Simulation summary

When the (Li_Al + S_N) complex in wurtzite AlN (charge 0, spin 1/2, about Cs symmetry, nucleus: N with 3 Al at 1.89 to 1.90 Å and 1 Li at 2.21 Å, with the most spin) is calculated with DD-PBE0 on HSE06 geometries, the isotropic ¹⁴N hyperfine coupling a is 20.9 MHz, the axial ¹⁴N hyperfine coupling b (A∥ = a + 2b) is 35.1 MHz, the quadrupole coupling eQVzz/h of ¹⁴N is 5.38 MHz and the net spin on the atom (in its Voronoi cell) is 0.740 electrons.